When interstitial N in the subsurface of Si-terminated IrSi(011) (axes b < a < c, the most weakly bound atom of an adsorbed layer of 5.1 N atoms/nm² (4 per cell), with the others left on the surface, most stable site 2.15 to 4.3 Å deep) is calculated with r2SCAN+rVV10 on rescaled rev-vdW-DF2 geometries (remark: the same calculation in rev-vdW-DF2 missed its lab check on pure metals; the layer reconstructs the surface, and other reconstructions may be lower; a whole plane shifted sideways, so it may depend on the slab's size; reference state: metastable, as a structure with two adatoms bonded lies lower), the relative energy vs. surface N is 0.85 eV.
When subsurface interstitial N under the Mo(100) surface (the most weakly bound atom of an adsorbed layer of 5.0 N atoms/nm² (4 per cell), with the others left on the surface, most stable site up to 2.15 Å deep) is calculated with RPBE on rescaled rev-vdW-DF2 geometries (remark: the same calculation in rev-vdW-DF2 missed its lab check on pure metals), the relative energy vs. surface N is 2.29 eV.
When interstitial N in the subsurface of Al/Ru-terminated RuAl(110) (the most weakly bound atom of an adsorbed layer of 5.3 N atoms/nm² (4 per cell), with the others left on the surface, most stable site 2.15 to 4.3 Å deep) is calculated with RPBE on rescaled rev-vdW-DF2 geometries (remark: the same calculation in rev-vdW-DF2 missed its lab check on pure metals), the relative energy vs. surface N is 1.13 eV.
We ran BEEF-vdW on rescaled rev-vdW-DF2 geometries on subsurface interstitial N under the Cu(100) surface (the most weakly bound atom of an adsorbed layer of 5.1 N atoms/nm² (3 per cell), with the others left on the surface, most stable site 2.15 to 4.3 Å deep) (remark: the same calculation in rev-vdW-DF2 missed its lab check on pure metals; reference state: metastable, as a structure with two adatoms bonded lies lower) and found that its relative energy vs. surface N is 1.06 eV.